| Crystal | Symmetry | System | Functional | Remark | Result |
|---|---|---|---|---|---|
| Mo1 N4 Ta1 W2 | P3m1, No. 156 | neutral Mo-on-W antisite (Mo_W) (site 1 of 2), 32-atom simulation cell, with respect to the elemental phases | DFT-LDA | doubtful: it includes the strain energy of another functional's geometry | E_f -0.24 eV |
| ordered Si0.5Sn0.5 | P3m1, No. 156 | neutral missing Sn atom (v_Sn) (next to 4 Sn), supercell of 24 atoms, under silicon-rich conditions | PET-MAD-S 1.6 (machine-learned potential) | - | E_f 1.01 eV |
| In2 Ni1 | Fm-3m, No. 225 | neutral H interstitial defect (H_i), supercell of 24 atoms, under nickel-rich conditions | r2SCAN meta-GGA | - | E_f 0.45 eV |
| 4H-silver(0001) slab | P6_3/mmc, No. 194 | 16.5 Å thick | DFT (PBE) | - | density of states N(E) averaged over approximately EF ± 0.2 eV 0.284 states/eV per atom |
| ilmenite-type lithium metaarsenate | R-3, No. 148 | Bi on the As site (Bi_As), 1 out of 8 | r2SCAN meta-GGA | doubtful: it includes the strain energy of another functional's geometry | energy of substitution 2.49 eV |
| Pd1 Se1 Te1 | Pca2_1, No. 29 | - | PET-OMAD-S (machine-learned potential) | - | volume per atom 21.5 Å³ per atom |
| C3 Sc1 Zr2(001) slab | I4/mmm, No. 139 | 13.8 Å thick | rev-vdW-DF2 | doubtful: it includes the strain energy of another functional's geometry | surface energy γ 1.93 J/m2 |
| Ir1 Li1(11-20) slab | P-6m2, No. 187 | 5.3 Å thick | SevenNet-l3i5 (machine-learned potential) | - | surface energy γ 2.13 J/m2 |